Compound, Functional, Remark, Result
P63/mcm Hf5Si3(10-11) on P-3m1 HfS2(0001), r2SCAN+rVV10 with HSE06 band edges, this method failed a lab check: a barrier's change between two metals on one substrate, Schottky barrier height for electrons 0.24 eV; Schottky barrier height for holes 1.61 eV
I4/mmm protactinium (110)/Fddd SrN6 (001), r2SCAN+rVV10, this method failed a lab check: work of separation, work of separation per unit area 3.58 J m-2